Calculated properties

[r²SCAN molecular dynamics] Si(111), with one H on each top Si atom, then modified (H replaced by Br: 7.8 per nm²), recoil ejection of Br from the surface, kick along the outward normal to the Br atom, which has 1 Br-Si bond to the surface and is outermost, 1.15 nm² cell at 0 K, one trajectory after a recoil of 4.803 eV: kinetic energy of the Br along the normal (at 16.26 fs) = 3.89 eV, kinetic energy of the Br along the normal (at 35.26 fs) = 2.67 eV, kinetic energy of the Br along the normal (at 54.24 fs) = 1.79 eV, kinetic energy of the Br along the normal (at 82.06 fs) = 1.04 eV, kinetic energy of the Br along the normal (at 117.83 fs) = 0.71 eV